Simulation summary

W (Im-3m, cubic) ((112)[-1-11] shear at a constant hydrostatic pressure of 8 GPa, other stress components relaxed, stress and strain relative to the hydrostatic state) was studied in r²SCAN, where its true shear stress (at 1.4% shear strain) equals 2.52 GPa, its true shear stress (at 3.5% shear strain) equals 6.19 GPa, its true shear stress (at 7% shear strain) equals 11.7 GPa, its true shear stress (at 10.5% shear strain) equals 16.1 GPa, its true shear stress (at 14% shear strain) equals 19.2 GPa and its true shear stress (at 17.5% shear strain) equals 20.2 GPa.
Zr(NMe2)4 adsorbed on hydroxylated α-Al2O3(0001), with 15.3 bridging OH per nm² (coverage 0.73 × 10¹⁴ cm⁻², molecular state) was studied in r2SCAN+rVV10 (remark: not checked against measurements), where its adsorption energy (negative if bound) equals -1.51 eV.
Tricarbonyl(trimethylenemethane)ruthenium adsorbed on a full inhibitor layer of trimethoxy(propyl)silane (bound by Si(nPr)(OMe)3 + H* → SiC5H13O2* + CH4O; 1.6 per nm²), less one molecule per cell, on non-crystalline Ta<sub>2</sub>O<sub>5</sub> with 4.7 surface OH groups per square nanometer (1.27 nm² surface unit cell) was studied in transition-state theory on r2SCAN+rVV10 (remark: not checked against measurements; one patch of a glass that a learned potential made; the slab has a lower form; with estimated vibrations), where its Arrhenius activation energy of molecular desorption (250 °C) equals 0.60 eV, its log10 of the prefactor of molecular desorption in s⁻¹ (250 °C) equals 17.6, its log10 of the rate constant of molecular desorption in s⁻¹ (150 °C) equals 10.4, its log10 of the rate constant of molecular desorption in s⁻¹ (250 °C) equals 11.8 and its log10 of the rate constant of molecular desorption in s⁻¹ (350 °C) equals 12.7.
a substrate-free ZrO<sub>2</sub> film with a thickness of 8 cation layers, cut parallel to the (101) plane of the polar Pca21 crystal (polar along c, both faces bare) was studied in HSE06 on r2SCAN+rVV10 geometries (remark: this method missed its lab check; it may have no barrier to the lower form; only metastable; the k-mesh can miss a band edge), where its ionisation energy (from the bulk band edge, polarization's positive face) equals 6.57 eV and its ionisation energy (from the bulk band edge, polarization's negative face) equals 8.41 eV.
Within ωB97M-V/SMD//B3LYP-D4, hydrolysis of the Si–O bond in the SiO<sub>2</sub> cluster model Si(OH)<sub>3</sub>-OSi(OH)<sub>3</sub> by H2O in aqueous solution (in neat water with 4 additional explicit waters, associative route) (remark: this method missed its lab check) is found to have a Gibbs energy barrier at 25 °C (largest rise from the reactants or any minimum reached first) of 78.0 kJ/mol and a log10 of the Eyring rate per bond in s⁻¹ (25 °C, in pure water) of -0.9.
the aqueous cleavage of the Si-O bond of Si(CH3)-O at a corner of the cage Si4O6, whose other corners bear H (a cluster model of a low-k organosilicate) by HF with H3O⁺ (3 extra explicit H2O, [preassociated etchant] = 1 M, associative mechanism) was studied in ωB97M-V/SMD//B3LYP-D4 (remark: this method missed its lab check), where its Gibbs energy of the reactant complex relative to the separated reactants (25 °C) equals 35.1 kJ/mol, its Gibbs energy of the intermediate relative to the separated reactants (adduct, 25 °C) equals 68.4 kJ/mol, its Gibbs energy of the second transition state relative to the separated reactants (Si-O breaks and 2 H transfers, 25 °C) equals 75.0 kJ/mol and its Gibbs energy of the product complex relative to the separated reactants (25 °C) equals -49.6 kJ/mol.
Within scalar-relativistic r2SCAN, a neutral Xe atom interacting with a neutral Pt atom in vacuum (Φ = V/V<sub>C</sub>, with V<sub>C</sub> the bare-nucleus Coulomb repulsion, lowest electronic state found) (remark: not checked against measurements) is found to have a screening function (0.4 Å apart) of 0.0587, a screening function (0.45 Å apart) of 0.0461, a screening function (0.5 Å apart) of 0.0371, a screening function (0.6 Å apart) of 0.0249, a screening function (0.7 Å apart) of 0.0168 and a screening function (0.8 Å apart) of 0.0115.
An O atom (bonded to 3 Ga at 1.83 to 1.96 Å) in In-Ga-Zn oxide (amorphous, 1:4:1 metal atomic ratio) (quenched structure 2, no defects) was studied in r2SCAN with semicore states (remark: such values missed their lab check; a learned potential made the glass), where its quadrupole coupling C_Q of ¹⁷O equals 5.19 MHz.
Within optB88-vdW//r2SCAN+rVV10, the reaction N-H* + Ru(EtCp)2 → N-Ru(EtCp)* + EtCpH (Ru(EtCp)2 = bis(ethylcyclopentadienyl)ruthenium) at a full inhibitor layer of butyltrihydroxysilane (bound by Si(nBu)(OH)3 + NH2* → SiC4H11O3* + NH3; 3.4 per nm²), less one molecule per cell, on amorphous Si3N4 with 4.3 NH2 and 4.3 NH per nm² (1.16 nm² cell) (remark: not checked against measurements; its edge-sharing tetrahedra may be unusually reactive; one patch of a glass that a learned potential made; the reference layer relaxed to a lower form; the separated products may be too high; the slab has a lower form) is found to have a reaction energy (from the separated reactants to the separated products) of 2.00 eV.
the gas-phase reaction Al(CH3)2Cp → Al(CH3) + cyclo[CH(CH3)CHCHCHCH] was studied in optB88-vdW//PBE0-D3(BJ) (remark: the same calculation in ωB97M-V missed its lab check on main-group barriers), where its activation enthalpy at 298 K (one step) equals 283.5 kJ/mol.
Within r2SCAN + one-dimensional multiphonon theory with HSE06 coupling, Au on Si's site in 4H-SiC (P63mc) (on the hexagonal site of Si, net spin 3 μB at charge 0 and 2 μB at charge -1) (remark: other routes probably dominate; such values missed their lab check badly, and real capture can be far faster) is found to have a direct multiphonon capture cross-section at 300 K (hole capture at charge -1) of 2.2e-22 cm².
Within PBEsol on r2SCAN+rVV10 geometries, a substrate-free Hf<sub>0.5</sub>Zr<sub>0.5</sub>O<sub>2</sub> film with a thickness of 8 cation layers, cut parallel to the (011) plane of the polar Pca21 crystal (polar axis c, Hf and Zr in alternate planes, with 1 × (O replaced by NH) on each face per 37 Å² cell, faces named by its polarization as cut) (remark: not checked against measurements; the film left that phase as it relaxed, and what it became depends on the search; sensitive to the arrangement of H) is found to have a vacuum level at the polarization's positive face minus that at its negative face of -0.03 eV.
one Cu atom on unsupported 1H-MoS<sub>2</sub> monolayer with three S columns removed around a single ring was studied in r2SCAN+rVV10 (remark: not checked against measurements; leaving the opening costs more), where its barrier to pass through the sheet from where it lands equals 1.27 eV.
Within r2SCAN+rVV10 on rescaled rev-vdW-DF2 geometries, substitutional Ru at a lattice site 2.2 Å below the stepped Rh(211) surface (remark: the same calculation in rev-vdW-DF2 missed its lab check on pure metals; the slab may have a lower magnetic state) is found to have a substitution energy (Ru taken from solid Ru, Rh returned to solid Rh) of 0.01 eV and a segregation energy (from the like site 4.5 Å deep, negative if this site is favored) of -0.05 eV.
Within LAK ΔSCF on r2SCAN geometries, the O atom (of those within 4 Å) whose 1s level changes most at an O vacancy holding one H (charge +1) in amorphous-phase In<sub>2</sub>O<sub>3</sub> (remark: not checked against measurements; a learned potential made the glass; some sites include a lasting rearrangement of the glass) is found to have a scatter (1σ) of the core-level O 1s binding-energy shift (over 12 sites) of 0.31 eV.
HfO2 (P21/c) (baddeleyite structure, axes a < b < c, β = 100°, in shear on (011) along [100], other stresses relaxed) was studied in r²SCAN (remark: this method missed its lab check; the functionals may not fail in the same way; the crystal gives way abruptly), where its ideal shear strength (first peak of the true stress) equals 11.3 GPa.